First-principles data

Within r2SCAN+rVV10, Na2MnZr2Se6 (sodium manganese zirconium selenide) (C2/m, #12) is found to have a Curie Weiss temperature of -23 K.

intermetallic Y5ScIn4 (P4/mmm, #123) was studied in r2SCAN, where its electrons per atom (filled shells, Y 4d) equals 2.1, its band centre from the Fermi level (filled shells, Y 4d) equals -1.68 eV, its electrons per atom (filled shells, Sc 3d) equals 1.7, its band centre from the Fermi level (filled shells, Sc 3d) equals -0.75 eV, its electrons per atom (filled shells, In 5s) equals 1.2 and its band centre from the Fermi level (filled shells, In 5s) equals -5.83 eV.

Within r2SCAN+U shifted to the HSE06 gap, Bi2MgMnO6 (bismuth magnesium manganese oxide) (R3, #146) is found to have an onset of direct absorption at 1 per μm of 2.99 eV, a calculated onset above band gap of 0.12 eV, an onset of direct absorption at 10 per μm of 3.40 eV, a direct absorption at 589 nm of 0.00 per μm and an efficiency of an ideal solar cell 0.5 μm thick by direct absorption of 4.3 %.

Within r2SCAN, ScSe (scandium selenide) (P6_3/mmc, #194) is found to have a resistivity times mean free path along worst axis of 44.4 ×10⁻¹⁶ Ω m².

SrTa2O6 (P-31m) was studied in r2SCAN, where its field gradient Vzz (Sr) equals -1.50 ×10²¹ V/m², its field gradient's asymmetry (Sr) equals 0.00, its quadrupole coupling size (Sr) equals 11.1 MHz, its highest NQR line (Sr) equals 1.85 MHz, its field gradient Vzz (Ta) equals 3.20 ×10²¹ V/m² and its field gradient's asymmetry (Ta) equals 0.00.

Within r2SCAN, Cu4Hf7S16 (copper hafnium sulfide) (R3m, #160) is found to have a mean Bader charge (Cu) of 0.60 e, a mean Bader charge (Hf) of 2.23 e and a mean Bader charge (S) of -1.12 e.

Within r2SCAN, V3GaN (Cmcm) is found to have a magnetic moment of 0.00 μB/atom.

Ti6IrN4 (titanium iridium nitride) (Cmcm, #63) was studied in r2SCAN, where its mean Bader charge (Ti) equals 1.61 e, its mean Bader charge (Ir) equals -2.27 e and its mean Bader charge (N) equals -1.85 e.